[DD-PBE0 on HSE06 geometries] 4H-SiC (P63mc), Os on Si's site, 4H polytype, charge +1, spin 1/2, on the quasi-cubic site of Si, about Cs symmetry, nucleus: Si with 4 C at 1.87 to 1.91 Å, 3.11 Å from the atom with the most spin, mean of 4 alike: N↑ − N↓ in the atom's Voronoi cell = 0.018 electrons